MgFeCo₂C (magnesium iron cobalt carbide) (No. 12) by r²SCAN + spin-orbit coupling -> MAE/V 0.36 MJ/m³, E_MAE 0.042 meV per magnetic atom
NaPr₂OsO₆ (sodium praseodymium osmium oxide) (No. 14) by r²SCAN -> absolute value of the nuclear quadrupole coupling constant of osmium 82.1 MHz, frequency of the uppermost Os NQR line 41.7 MHz
Ba₅IrIn intermetallic (No. 15) by r²SCAN -> iridium electric field gradient (Vzz) -9.75 ×10²¹ V/m², Ir-site field-gradient asymmetry parameter 0.53, absolute value of the nuclear quadrupole coupling constant of iridium 192 MHz, frequency of the uppermost Ir NQR line 101 MHz, indium electric field gradient (Vzz) 3.45 ×10²¹ V/m², In-site field-gradient asymmetry parameter 0.66
YCoZn2 (Cmcm) by r²SCAN + spin-orbit coupling -> orbital moment μL of Co for b-axis magnetisation 0.076 μB
AuSb2S2 (P21/m), 197Au Mössbauer spectrum by r²SCAN+rVV10 -> quadrupolar splitting for Au 3.15 mm/s, gold electric field gradient (Vzz) 29.6 ×10²¹ V/m², Au-site field-gradient asymmetry parameter 0.10
BiScS3 (P21/m), Pb on Bi's site, in the growth that favours it most by r²SCAN+rVV10 with HSE06 band edges (remark: further charges may be stable) -> E_form at the VBM (q = +3) 1.18 eV
MoO₃ (molybdenum oxide) (No. 33), Mo-site Nb (Nb_Mo), in the growth that favours it most by r²SCAN with HSE06 band edges -> E_form at the VBM (q = +3) -2.05 eV, E_form at the VBM (q = +2) -1.10 eV, E_form at the VBM (q = 0) 2.11 eV, E_form at the VBM (q = -1) 2.98 eV
Ta₃FeAl₂C (tantalum iron aluminum carbide) (No. 227) by r²SCAN -> Néel temperature 250 K
YPtAl11 (C2/m) by r²SCAN -> platinum electric field gradient (Vzz) 4.40 ×10²¹ V/m², Pt-site field-gradient asymmetry parameter 0.81
Er3CuSnS7 (P63) by r²SCAN (remark: signs depend on the cell's orientation) -> SHG coefficient d33 -4.77 pm/V
Ta₂PtTe₆ (tantalum platinum telluride) (No. 12) by r²SCAN+rVV10 -> platinum electric field gradient (Vzz) 7.52 ×10²¹ V/m², Pt-site field-gradient asymmetry parameter 0.79
Fe₅Ir intermetallic (No. 65), Mössbauer hyperfine parameters of 193Ir by r²SCAN -> quadrupolar splitting for Ir -0.31 mm/s, iridium electric field gradient (Vzz) -1.90 ×10²¹ V/m², Ir-site field-gradient asymmetry parameter 0.61